First-principles data

ScB5N6 (Amm2, No. 38)
functional: revPBE
theoretical band gap Eg: 1.07 eV

Li2CoCl4 (Cmmm), -3% biaxial strain in the (001) plane
functional: PBEsol
theoretical band gap Eg: 0.15 eV

alpha-cesium tin bromide, ε_biax = +1.2% in the (111) plane
functional: HSE06
theoretical band gap Eg: 0.59 eV

ordered Ga0.8Al0.2As (Imm2, No. 44)
functional: PBE+D3
theoretical band gap Eg: 0.63 eV
observed: Ga0.8Al0.2As (alloy, F-43m): band gap = 1.76 eV (film, low temperature, -400 mV bias, photocurrent onset)

AlB5N6 (R32), +2% biaxial strain in the (0001) plane
functional: LAK
theoretical band gap Eg: 4.38 eV

Y2Bi2Se3Te3 (Cm), -4.5% biaxial strain in the (100) plane
functional: PBE0@PBE
theoretical band gap Eg: 2.00 eV

ordered ZnGe0.5Si0.5N2 (Pc, No. 7), uniaxial ε_[001] = +2%, ε⊥ = 0
functional: PBE
theoretical band gap Eg: 2.67 eV

LuAP (R3c, No. 161), ε_biax = +0.8% in the (0001) plane
functional: HSE06@PBE
theoretical band gap Eg: 6.87 eV